At the HSEsol level, hexagonal VCsCl3(11-20) surface (P6_3/mmc) (14.4 Å thick layer) (remark: not the ground state) shows a net magnetization of 0.60 μ_B/atom.
According to HSE, nitrogen at the oxygen position (NO) (site 6 of 7) in TaLa3O7 (P-1) (1/28 substitution) (remark: doubtful: two programs disagree under PBEsol) has a max. atomic spin moment m_s of 0.727 μ_B.
At the GGA-PBEsol level, Ni substituting for Co in Fe2Co (P-3m1) (1 in 9) shows a lattice parameter a of 3.959 Å, a cell length c of 2.440 Å, a doped-site bond distance d_avg, averaged over the 8 nearest neighbours of 2.440 Å and a relative change in volume per atom of -0.015 %.
According to r²SCAN, NiV2TiSi2(11-20) surface (R-3m) (5.5 Å thick layer) (remark: doubtful) has a density of electronic states g(E) within roughly 0.2 eV on either side of the Fermi level of 0.792 states/eV per atom, a spin polarisation near the Fermi level of 9.83 % and a max. atomic spin moment m_s of 2.426 μ_B.